Computed values

With r2SCAN meta-GGA, we obtain for La2Zn2Ga (C2/m) a ħω_p (intraband, unscreened) of 2.23 eV, a smallest principal Drude plasma energy ħω_p of 2.07 eV, a lowest plasmon energy ħω_pl of 12.30 eV, a −ε′/ε″ (633 nm) of 0.10, a solar absorptivity of the opaque material of 41 % and a visible transmittance T_vis at a film thickness of 10 nm of 21 %.

With r2SCAN meta-GGA, we obtain for PdAgSb4 (P21/c) a V/N of 24.5 Å^3/atom.

Calculations on intermetallic Pd8SnBi2 (Immm, #71) with r2SCAN meta-GGA yield a ρλ along the worst axis of 21.3 ×10⁻¹⁶ Ω m².

With r2SCAN meta-GGA, we obtain for F4H2KTl (I422, #97) a formation energy from the elements of -2.12 eV/atom.